RPBE//rev-vdW-DF2 gives Al(CH3)ClF* → Al(CH3)Cl* + F* on Al/Ir-terminated IrAl(110) an activation energy from the adsorbed reactant of 1.03 eV and an E_a,app (from the gas-phase reactant) of -0.13 eV.
r2SCAN+rVV10 predicts that Ti(NMe2)4 adsorbed on a free monolayer of MoS2 (coverage 0.72 per nm², intact) has a minimum non-bonding separation of adsorbate H from surface S of 2.79 angstrom and a largest change in titanium-nitrogen bond length on adsorption of -0.016 angstrom.
HISS gives near-interface N vacancy in Al2O3/Al0.25Ga0.75N(0001) (depth 1.5 Å in Al0.25Ga0.75N from interface 1 (Ga-polar (0001) Al0.25Ga0.75N/Al2O3), site with 1 Al and 3 Ga neighbours) (remark: one site in one model; the defect moves or rebonds away from this site; the same calculation in HSE06 missed its lab check) an effective correlation energy U (negative for negative-U behavior), charge state 0 of -0.90 eV.
transition-state theory on r2SCAN+rVV10 gives the reaction MoCl5 → MoCl4* + Cl* at a full inhibitor layer of acetic acid (bound by AcOH → C2H3O2* + ½ H2; 6.8 per nm²) on clean cobalt (0001) surface (1.47 nm² periodic slab, gas held at 10 Pa) (remark: not checked against measurements; a product has no bond to the surface, and might desorb; each molecule is taken to wait as the bound ion; from a constrained structure, not a true saddle; the inhibitors move aside, over an unknown barrier; with estimated vibrations) a log10(k_rev/s⁻¹) at 400 °C of 5.0.
r²SCAN predicts that B at the coincidence interface of Cu(111) with Ru(0001) (one solute atom per 0.72 nm², matched at 13:12 surface cells, rotated by 16.1°, Ru strained by -2.7% and -2.7%) (remark: not checked against measurements; an idealized interface, with no sites tried inside the Ru) has a minimum segregation energy over all sites, relative to an interstitial site in bulk Cu (negative if bound) of -1.69 eV.
LDA gives tetragonal (P42/nmc) ZrO2 with Si on 6.25% of the cation sites and uncompensated vacancies on 1.56% of the O sites (stress-free, one quasi-random Zr30Si2O63 cell) (remark: the same calculation in r2SCAN+rVV10 missed its lab check) a total energy relative to the ferroelectric orthorhombic phase (Pca21) of -46.8 meV per formula unit.
PBEsol gives the solute element Mo at the (0001)-oriented free surface of Ru in P6_3/mmc (Mo incorporated substitutionally in the Ru edge row of the close-packed B ledge (triangular riser), line density 1/(8.1 Å), unreconstructed (01-19) vicinal face, terraces of mean width 10.5 Å bounded alternately by A and B ledges) a z − z(unrelaxed step edge) of -0.12 angstrom, a lateral distance from the unrelaxed step edge (positive towards the lower terrace) of -0.07 angstrom and a closest Mo-Ru contact of 2.49 angstrom.
LDA on r2SCAN+rVV10 geometries predicts that a shorted capacitor of wurtzite Al0.67Sc0.33N (0001) between N-ended ZrN(111) electrodes (8 cation planes thick, ordered alloy with zigzag chains of the rarer cation, rock-salt ZrN strained to fit the film, abrupt single-domain model) (remark: not checked against measurements; an electrode reconstructed) has a normal component of the electric field within the film (negative if directed against the polarisation) of -4.1 MV/cm.
HSE06 ΔSCF on r2SCAN geometries predicts that an In atom (with a share of the trapped electrons; neighbours O at 2.10, 2.27 and 2.35 Å; H at 2.28 Å; nearest metal In at 2.92 Å; 1.86 Å from the defect) at an O vacancy holding one H (charge -1; as H on metal; the missing O was bonded to 4 In; nearest metals In at 1.9 Å, In at 2.1 Å, In at 2.3 Å, In at 2.6 Å and Zn at 3.1 Å) in a-InZnO (In:Zn = 1:1) (remark: not checked against measurements; a learned potential made the glass; it may ionize in a larger cell; metals trap two of the electrons, and in HSE06 such forms are almost never as stable as charge +1; without the cell's charged background, about 0.2 eV higher per unit of positive charge) has an indium 3d core-level binding energy minus its mean value in the film without defects of -0.41 eV.
optB86b-vdW predicts that a 4-monolayer-thick WSe2 film stacked AbA/BcB/CbC/BcB from bottom to top (site order: bottom to top, uppercase = anion) (remark: not checked against measurements) has a V_2 − V_1 (mean electrostatic potential at each layer's atoms, layers numbered from the bottom) of -40.2 mV, a V_3 − V_2 (mean electrostatic potential at each layer's atoms, layers numbered from the bottom) of -1.0 mV and a V_4 − V_3 (mean electrostatic potential at each layer's atoms, layers numbered from the bottom) of -8.8 mV.
HSE06 on r2SCAN geometries predicts that an In atom (bonded to 6 O at 2.07 to 2.47 Å) in In-Ga-Zn oxide (amorphous, 1:2:1 metal atomic ratio) (pristine structure from quench run 3) (remark: such values missed their lab check, which had only other elements; a learned potential made the glass; the sign means little, as η is near 1) has a ¹¹⁵In quadrupole coupling C_Q (eQV_zz/h) of 243 MHz.
RPBE gives complex of one Pt atom on an Al site and one Al vacancy in PtAl2 in Fm-3m (remark: the same calculation in r2SCAN missed its lab check on diffusion in compounds; its lowest form is 2 × Al vacancy plus Pt interstitial) an E_f,eff (300 °C, stoichiometric composition) of 3.57 eV.
r2SCAN+rVV10 predicts that the CoSi2(111)/Pca2_1-Hf0.5Zr0.5O2(111)/CoSi2(111) junction in short circuit with Si termination of both electrodes (6 cation planes thick, ordered alloy, fluorite-type CoSi2 strained to fit the film, abrupt single-domain model, polarization counted from cubic fluorite, planes counted from the interface that the polarization points away from) (remark: not checked against measurements) has an out-of-plane component of the cation–anion relative polar displacement for cation layer 1 of 0.13 angstrom, an out-of-plane component of the cation–anion relative polar displacement for cation layer 2 of 0.18 angstrom, an out-of-plane component of the cation–anion relative polar displacement for cation layer 3 of 0.17 angstrom, an out-of-plane component of the cation–anion relative polar displacement for cation layer 4 of 0.17 angstrom, an out-of-plane component of the cation–anion relative polar displacement for cation layer 5 of 0.17 angstrom and an out-of-plane component of the cation–anion relative polar displacement for cation layer 6 of 0.22 angstrom.
r2SCAN-D4/SMD//B3LYP-D4 gives the aqueous cleavage of the Si-O bond of Si(CH3)(OH)2-OSiH3 (a cluster model of a low-k organosilicate) by H2SO4 (3 further explicit waters, etchant at 1 mol/L, its parts already together, associative path) (remark: this method missed its lab check; the change with temperature is unreliable) a log10 of the Eyring rate constant per bond (s⁻¹) at 80 °C and 1 M preassociated etchant of -0.3 and a log10 of the Eyring rate constant per bond (s⁻¹) at 160 °C and 1 M preassociated etchant of 0.3.
r²SCAN gives Rh_Ti substitutional defect in amorphous Ti47N33O20 (avg. over sites) (remark: a learned potential made the glass) a Bader charge of Rh of 0.07 e, a volume assigned to rhodium by Bader partitioning of the charge density of 15.7 Å^3, a m_Rh of 0.0 Bohr magnetons and a shortest Rh–X distance (X = any atom) of 2.04 angstrom.
rev-vdW-DF2//r2SCAN+rVV10 gives EtCOOH adsorbed on α-cristobalite SiO2(101) with 4.9 single silanols per nm² (adsorbed as the whole molecule, 0.61 per square nanometre) (remark: the same calculation in r2SCAN+rVV10 missed its lab check) an electronic adsorption energy ΔE_ads, exothermic negative of -0.91 eV.